DFT results

A (110)-oriented surface of orthorhombic tantala (Ta2O5) (Cmmm, #65) (7.4 Å slab) was studied in HSE06@PBE, where its ionization potential (IP) equals 7.92 eV.
Within GGA-PBEsol, a (010)-oriented surface of orthorhombic BaAg2SnS4 (I222, #23) (10.7 Å slab) is found to have an ionization potential (IP) of 5.33 eV.
The (11-20) surface of delafossite CuRhO2 (R-3m) (9.2 Å film) was studied in r²SCAN, where its ionization potential (IP) equals 4.66 eV.
A neutral missing selenium atom (V(Se)) in a sheet of WSeTe (36-atom supercell) was studied in r²SCAN (remark: doubtful), where its ionization potential (IP) equals 5.48 eV.
Within SCAN, a (110)-oriented surface of zinc-blende gallium arsenide (F-43m, #216) (10.0 Å slab) is found to have an ionization potential (IP) of 5.10 eV. As measured, it has an ionisation energy of 5.5 eV (zinc blende, single crystal, (110) face, cleaved in UHV).
Within PBE0@PBE, a (100)-oriented surface of orthorhombic Cd3SSeTe (Imm2, #44) (8.9 Å slab) is found to have an ionization potential (IP) of 6.33 eV.
Within GGA-PBEsol, a (100)-oriented surface of tetragonal Cd2ZnS2Se (I-4m2, #119) (8.1 Å slab) is found to have an ionization potential (IP) of 5.71 eV.
Within GGA-PBE, a (100)-oriented surface of orthorhombic Si2CGe (Pmn21, #31) (10.0 Å slab) is found to have an ionization potential (IP) of 4.84 eV.
A freestanding sheet of Al7GaTe2Se2S4 was studied in RPBE, where its ionization potential (IP) equals 5.12 eV.
The (110) surface of CsI (Fm-3m) (11.1 Å film) was studied in HSE06@PBE, where its ionization potential (IP) equals 5.85 eV. Experiment gives CsI (Pm-3m) an ionisation energy of 6.4 eV (photoemission threshold).
Within HSE06@PBE, a (100)-oriented surface of monoclinic Na5Cl3I2 (C2/m, #12) (6.1 Å slab) is found to have an ionization potential (IP) of 6.40 eV.
Within GGA-PBE, a (11-20)-oriented surface of trigonal Si3CGe2 (P3m1, #156) (3.6 Å slab) is found to have an ionization potential (IP) of 4.88 eV.
Within HSE06@PBE, a freestanding sheet of monoclinic HfPtS4 (C2/m, #12) (1-layer) is found to have an ionization potential (IP) of 6.55 eV.
Zn substituting for Hg (site 2 of 2) in a sheet of Hg6Si2O7 (16.7% Zn) was studied in GGA-PBEsol, where its ionization potential (IP) equals 5.64 eV.
A freestanding sheet of rhombohedral CdPSe3 (R-3, #148) (2 ML) was studied in HSE, where its ionization potential (IP) equals 6.29 eV.
A (110)-oriented surface of tetragonal RbNaF2 (P4/mmm, #123) (7.9 Å slab) was studied in HSE06@PBE, where its ionization potential (IP) equals 7.17 eV.
A (100)-oriented surface of rutile-type magnesium hydride (13.5 Å slab) was studied in GGA-PBE, where its ionization potential (IP) equals 6.11 eV.
A (11-20)-oriented surface of rhombohedral Si2GeSn (R3m, #160) (8.2 Å film with H-terminated surfaces) was studied in HSE, where its ionization potential (IP) equals 4.95 eV.
Within r²SCAN+rVV10, a freestanding sheet of trigonal MoSSe (P-3m1, #164) (3 ML) (remark: doubtful) is found to have an ionization potential (IP) of 4.80 eV.
A (100)-oriented surface of tetragonal Cs2FI (P4/mbm, #127) (4.4 Å slab) was studied in vdW-DF-C09, where its ionization potential (IP) equals 3.19 eV.
A sheet of Sb2SeTe2 (R3m) (1 layer) was studied in PBE+D3(BJ) (remark: doubtful), where its ionization potential (IP) equals 5.40 eV.
A (11-20)-oriented surface of CuPt-ordered AlGaAs2 (10.0 Å slab) was studied in GGA-PBEsol, where its ionization potential (IP) equals 5.16 eV.
A (11-20)-oriented surface of rhombohedral GaAl4P4As (R3m, #160) (7.8 Å slab) was studied in AM05, where its ionization potential (IP) equals 5.36 eV.
Within r²SCAN+D3(BJ), a sheet of Zn3CdCl8 (R-3m) (1 layer) is found to have an ionization potential (IP) of 8.16 eV.
Within PBEsol+D3, a (11-20)-oriented surface of trigonal Ga2AlP2As (P3m1, #156) (7.9 Å slab) is found to have an ionization potential (IP) of 5.29 eV.
A freestanding sheet of magnesium bromide (MgBr2) was studied in r²SCAN+D3(BJ), where its ionization potential (IP) equals 7.72 eV.
Within GGA-PBEsol, a (100)-oriented surface of orthorhombic CsCNS (Pnma, #62) (11.9 Å slab) is found to have an ionization potential (IP) of 5.59 eV.
Within GGA-PBE, a (11-20)-oriented surface of rhombohedral InBP2 (R3m, #160) (5.5 Å slab) is found to have an ionization potential (IP) of 4.20 eV.
Within PBE+D3(BJ)+SOC, a (110)-oriented surface of zincblende magnesium selenide (8.4 Å slab) is found to have an ionization potential (IP) of 6.22 eV.
Within LDA, a freestanding sheet of CdH2O2 is found to have an ionization potential (IP) of 4.59 eV.
The (11-20) surface of MgZnO2 (R3m) (8.2 Å film) was studied in GGA-PBE, where its ionization potential (IP) equals 5.53 eV.
Within RPBE, a freestanding sheet of Sn2Ge2Te3Se (remark: doubtful) is found to have an ionization potential (IP) of 3.99 eV.